## Mo2TiCN2 [I4mm]
LDA results
ΔH_f: -0.9 eV atom⁻¹

## Sr2In2O5 [I-42m], on the lattice of Ba2In2O5
GW (G₀W₀@r2SCAN) results
calculated minimum direct energy gap: 2.924 eV

## Ta2NbSn2 [P4/mbm]
GGA-PBEsol results
remark: doubtful: the cell is unstable against strain in DFT
c11: 84.45 GPa
c12: 272.4 GPa
c13: 130.2 GPa
c33: 205.0 GPa
c44: 105.7 GPa

## ZrNbAs [I4/mmm], -0.8% biaxial strain in the (001) plane
HSE results
density of states within about 0.2 eV of the Fermi energy: 0.485 states/eV per atom
direction-averaged in-plane stress σ_ip (positive for tension): -2.663 GPa